First-principles data

crystal	symmetry	system	method	remark	result
amorphous In-Ga-Zn oxide (In:Ga:Zn = 1:1:4)	-	O atom (bonded to 1 In, 1 Ga and 2 Zn; 3.47 Å from the defect) at interstitial H (charge +1; as a hydroxyl; nearest metals Zn at 2.5 Å, In at 2.6 Å, Ga at 2.7 Å, In at 2.8 Å and Zn at 2.9 Å)	r²SCAN	not checked against measurements; a learned potential made the glass; without the cell's charged background, about 0.2 eV higher per unit of positive charge; with the core hole its sign may differ	initial-state O 1s binding energy relative to the average for oxygen in the defect-free film -0.11 eV; initial-state O 1s core-level binding energy shift relative to the same atom in the defect-free structure -0.08 eV
Be5 Hf1	P6/mmm, no. 191	r2SCAN lattice parameters and atomic positions	GGA-PBEsol	-	ρλ along the a axis at constant λ 17.5 ×10⁻¹⁶ Ω m²; ρλ along the c axis at constant λ 21.0 ×10⁻¹⁶ Ω m²; ρλ (constant λ, from direction-averaged σ) 18.5 ×10⁻¹⁶ Ω m²
gaseous Zr(NH2)(NMe2)	-	name: amido(dimethylamido)zirconium	ωB97M-V//ωB97X-D3(BJ)	-	Zr 5s character of the added electron's orbital in the geometry-optimised anion 62 %; Zr 4d character of the added electron's orbital in the geometry-optimised anion 21 %; added-electron orbital character not attributable to occupied free-atom shells (geometry-optimized anion) 13 %; root-mean-square (RMS) radius of the orbital occupied by the extra electron in the geometry-optimized anion 2.8 Å
Cl-covered Al(100) at a coverage of 3.1 Cl atoms/nm², starting from the clean surface	-	reaction Cl(g) → Cl(surface), in-plane supercell area: 1.27 nm2	r²SCAN+rVV10	this method missed its lab check; a rebuilt layer, which a real surface needn't reach	avg. reaction energy, zero to current coverage -3.67 eV
Ti(CH3CH(CH3)O)2(NH2) adsorbed on N/Ti-terminated TiN(100)	-	-	rev-vdW-DF2	this method missed its lab check	formation energy w.r.t. Ti(s) + CH4(g) + H2O(g) + NH3(g) + H2(g) -0.64 eV
AlClI(ads) → AlCl(ads) + I(ads) on RhAl(110) with mixed Al/Rh termination	-	-	RPBE//rev-vdW-DF2	this method puts whole depositions too far uphill; a pose with a barely broken bond is lower	reaction energy relative to isolated adsorbed species, without coadsorbate interactions -0.58 eV
wurtzite AlN	P63mc	C on Al's site, charge -1, C relaxed off the site, no free-carrier scattering, 1e20 defects/cm³	r²SCAN + T-matrix and Boltzmann transport	this method missed its lab check on dopants that give free carriers; the defect's scattering is probably a little low	average defect scattering rate of 2 THz phonons from the force-constant difference alone 0.36 ns⁻¹; average defect scattering rate of 3 THz phonons from the force-constant difference alone 2.1 ns⁻¹; average defect scattering rate of 4 THz phonons from the force-constant difference alone 8.1 ns⁻¹; average defect scattering rate of 6 THz phonons from the force-constant difference alone 110 ns⁻¹; average defect scattering rate of 8 THz phonons from the force-constant difference alone 130 ns⁻¹; average defect scattering rate of 12 THz phonons from the force-constant difference alone 130 ns⁻¹
gas-phase dissociation HfCl3(NEt2) → HfCl3 + NEt2	-	-	r²SCAN-D4//ωB97X-D3(BJ)	not checked against measurements	bond dissociation energy D_0 4.02 eV
C (carbon)	Fd-3m, no. 227	substitutional Co, at the chemical-potential limit giving the lowest formation energy, Δμ(Co) = 0 eV, Δμ(C) = 0.12 eV (elemental references)	r²SCAN with HSE06 band edges	not converged with the cell's size; not checked against measurements	formation energy at the VBM for charge state +1 4.74 eV; formation energy at the VBM for charge state 0 6.92 eV; formation energy at the VBM for charge state -1 10.46 eV; formation energy at the VBM for charge state -2 15.21 eV; formation energy ΔEf with the Fermi level at the center of the bandgap 6.92 eV
OH-terminated amorphous HfO2 (6.7 OH nm⁻²)	-	reaction O-H* + Ru(tmm)(CO)3 → O-Ru(CO)3(tmm·H)* (Ru(tmm)(CO)3 = tricarbonyl(trimethylenemethane)ruthenium), 1.19 nm² slab cell, gas phase at 10 Pa	transition-state theory on ωB97M-V//r²SCAN+rVV10	r2SCAN+rVV10 missed its lab check on sticking probabilities; one patch of a glass that a learned potential made	Arrhenius activation energy of the surface reaction starting from the adsorbed state at 250 °C 1.45 eV; log10(k/s⁻¹) from the adsorbed state at 250 °C -2.6; log10 of the reverse rate constant in s⁻¹ at 250 °C 1.4; log10 of the gross forward rate per site in s⁻¹ at 250 °C, not corrected for the reverse reaction -7.5
SiO2(101) (α-cristobalite, single SiOH: 4.9 nm⁻²)	-	Al atom (bonded to 2 C and Cl, and to O of the surface) of intact adsorbed AlMe2Cl, surface coverage 0.61 nm⁻²	r²SCAN+rVV10	-	shortest Al–C bond 1.94 Å; d_max(Al–C) 1.96 Å; Al–Cl bond length 2.22 Å; adsorbate–substrate bond distance d(Al–O) 1.93 Å; height above the topmost non-hydrogen atom of the adsorbate-free surface 1.8 Å
amorphous Si4O5N2	-	reaction Si-O + NH3 → Si-NH2 + H-O of one molecule with one Si-O bond, at one 1.65 Å bond picked for a low transition state, with the attacked Si bonded to 2 O and 2 N, and the leaving O to 2 Si at an angle of 91° to the bond	r²SCAN+rVV10	this method missed its lab check on reaction energies; a learned potential made the glass	reaction Gibbs energy at 25 °C and 1 bar partial pressure of each gas 0.12 eV; reaction Gibbs energy at 400 °C and 1 bar partial pressure of each gas 0.75 eV; reaction Gibbs energy at 900 °C and 1 bar partial pressure of each gas 1.53 eV
gas-phase dissociative ionization e⁻ + Ru(allyl)Cl(CO) → Ru(allyl)(CO)⁺ + Cl + 2 e⁻	-	-	PBE0-D3(BJ)//ωB97X-D3(BJ)	not checked against measurements	Eth (thermochemical, 0 K) 10.98 eV
HfZrO4 (HZO)	Pc, no. 7	Al at the Zr position neighboring Si at the Hf position, polar orthorhombic phase, Hf and Zr in alternate (001) planes, charge -1, atom: Si with 5 O at 1.72 to 1.87 Å, part of the defect	PBEsol ΔSCF on r²SCAN geometries	such values missed their lab check; the frozen core may make Si's shifts 10 to 20% too large	ΔEB(Si 2p) relative to Si_Hf (q = 0) -0.22 eV
Y3PbC	Pm-3m	r2SCAN structure	HSE	-	ρ₀λ product (constant mean free path approximation) 21.3 ×10⁻¹⁶ Ω m²
complexation reaction [MoO2(OH)2(H2O)] + C2H5NO2 ⇌ [MoO2(C2H4NO2)(OH)(H2O)] + H2O in aqueous medium	-	ligand, in any protonation state: acetohydroxamate	LC-ωPBE-D3(BJ)/SMD//B3LYP-D4 with no outer waters	not checked against measurements, and ωB97M-V/SMD's mean absolute error on binding constants is 8.1 log units	base-10 logarithm of the equilibrium constant at 25 °C 6.7
MoSi2 (molybdenum disilicide)	I4/mmm, no. 139	C11b-type structure, compressive loading in the [001] direction, uniaxial stress state	r²SCAN	past the first instability in r2SCAN	frequency of the softest non-translational phonon mode in a small supercell under 18% compressive strain (negative values denote imaginary modes) -3.39 THz; frequency of the softest non-translational phonon mode in a small supercell under 20% compressive strain (negative values denote imaginary modes) -5.37 THz; frequency of the softest non-translational phonon mode in a small supercell under 30% compressive strain (negative values denote imaginary modes) -13.70 THz
reaction cyclo[CH(SiI)CHCHCHCH]* → (Cp)* + SiI* on Ni/Si-terminated NiSi(111)	-	-	rev-vdW-DF2	not checked against measurements	reaction energy relative to isolated adsorbed species, without coadsorbate interactions -0.85 eV
Heusler LuPd2In	-	-	PBEsol + Boltzmann transport with electron-phonon scattering	the same calculation in r2SCAN missed its lab check on Hall coefficients for a constant mean free path; the functionals disagree on the Hall coefficient's sign	initial slope dρ_H/dB of the ordinary Hall resistivity at 295 K (negative if electron-like) 0.223 ×10⁻¹⁰ m³/C; phonon-limited μH(295 K) 1.4 cm2/V·s
an isolated pair of neutral Sr and Bi atoms	-	lowest electronic state found, spin-unrestricted	scalar-relativistic r²SCAN	-	expectation value of S² at a separation of 2.4 Å 0.76; expectation value of S² at a separation of 2.6 Å 0.89; expectation value of S² at a separation of 2.8 Å 0.94
clean (110) facet of W	-	reaction Ru(tmm)(CO)3 → Ru(tmm)(CO)2* + CO* (Ru(tmm)(CO)3 = tricarbonyl(trimethylenemethane)ruthenium), 1.13 nm² slab cell, gas phase at 10 Pa	transition-state theory on rev-vdW-DF2//r²SCAN+rVV10	this method missed its lab check on sticking probabilities; the adsorbed molecule has a nearly broken bond; with estimated vibrations	log10(k/s⁻¹) from the adsorbed state at 250 °C 9.6
amorphous oxide with a metal composition of In:Ga:Zn = 4:1:1	-	In atom (with a share of the trapped electrons; neighbours O at 2.06, 2.10 and 2.16 Å; nearest metal In at 2.90 Å; 3.69 Å from the defect) at an O vacancy holding one H (charge -1; as H on metal; the missing O was bonded to 4 In; nearest metals In at 1.8 Å, In at 2.0 Å, In at 2.6 Å, In at 2.8 Å and In at 3.4 Å)	HSE06 ΔSCF on r²SCAN geometries	not checked against measurements; a learned potential made the glass; it may ionize in a larger cell; metals trap two of the electrons, and in HSE06 such forms are almost never as stable as charge +1; without the cell's charged background, about 0.2 eV higher per unit of positive charge	ΔBE(In 3d) relative to the In mean in the defect-free film -0.51 eV
Rh (rhodium)	-	substitutional Co neighboring a lattice vacancy, at the energy minimum of the migration path	RPBE	the same calculation in PBEsol missed its lab check	lowest eigenvalue of the elastic dipole tensor (positive for lattice expansion) -10.8 eV; middle principal value of the elastic dipole tensor Pij (positive = expands the crystal) -10.4 eV; maximum eigenvalue of the elastic dipole tensor Pij (positive = expansive) -9.6 eV
β-silicon nitride	P63/m, no. 176	Pt at the Si position, total spin moment of 0 μB in the -2 charge state and 1 μB in the -3 charge state	DD-r²SCAN	the spin is unsure; such barriers missed their lab check, and real ones can be far lower	electron capture barrier Eb (classical, CCD, initial charge state q = -2) 1.95 eV; Marcus barrier for electron capture in charge state -2 0.49 eV; Marcus barrier for hole capture in charge state -3 1.88 eV